At the r2SCAN+rVV10 level, Pt(MeCp)Me3 adsorbed on bare Mo(110) (coverage 0.89 per nm², intact) (remark: partly dissociated, with a bond stretched by over 18%) shows a Bader charge on the adsorbate (net, positive for electron loss) of -1.93 e and a Φ(with adsorbate) − Φ(without adsorbate) of -1.15 eV. At the rev-vdW-DF2 level, Ir(MeCp)(chd) adsorbed on Ir(211) precovered with 7.7 O per nm² (1.82 nm² cell, chd: 1,3-cyclohexadiene) (remark: an adsorbate's ring lies on the surface, and has nearly left its metal; an adsorbed state may be short-lived) shows a Bader charge on the adsorbate (net) of 0.50 e, a change in surface work function after adsorption of -1.50 eV and a highest-frequency harmonic mode of the adsorbate of 3090 cm-1. At the rev-vdW-DF2 level, CCO adsorbed on Rh(111) precovered with 3.0 CHC per nm² (1.01 nm² cell) shows a Bader charge on the adsorbate (net) of -0.43 e, a change in surface work function after adsorption of 0.30 eV and a highest-frequency harmonic mode of the adsorbate of 1867 cm-1. According to rev-vdW-DF2, CH3 adsorbed on the Cl-precovered (5.9 nm⁻²), Al/Rh-terminated RhAl(110) surface (simulation cell of 1.01 nm² in the surface plane) has a Bader charge on the adsorbate (net) of -0.18 e, a change in surface work function after adsorption of -0.12 eV and a highest-frequency harmonic mode of the adsorbate of 3052 cm-1.